oxygen vacancy with incorporated selenium near the interface between amorphous Al₂O₃ and the amorphous InGaZnO₄ beneath it, 0.6 Å into the amorphous Al2O3 from interface 1
functional: hybrid DFT (HSE06)
remark: one site in one model; includes a wider rearrangement of the stack; this method missed its lab check
(+2/0) charge transition level above the a-InGaZnO₄ VBM: 2.26 eV

V_O–N complex near the a-SiO₂/a-InGaZnO₄ interface, model 2, 0.5 Å into the amorphous InGaZnO4 from interface 2
functional: hybrid DFT (HSE06)
remark: one site in one model; this method missed its lab check
(+1/-1) charge transition level above the a-InGaZnO₄ VBM: 1.52 eV